Computed values

MoW3S4Te4 (space group P3m1), neutral W vacancy defect (site 2 of 3), 36 atoms per supercell; PBE+D3(BJ); mean outward shift of the defect site's first shell of neighbours: 0.005 Å; largest shift of a host atom: 0.187 Å
tetragonal perovskite TiBaO3, neutral native O interstitial, 30 atoms per supercell; HSEsol; calculated widest gap near the Fermi level: 3.297 eV; calculated gap between filled and empty levels: 3.297 eV [measured: undoped TiBaO3 (tetragonal, P4mm): band gap = 3.2 eV (approximate)]
Mg2Cd2HgTe3Se2 (space group C2); DFT-PBEsol; volume: 31.2 Å³/atom
ReK2ICl5 (space group I4mm); DFT-PBE; formation energy: -1.22 eV/atom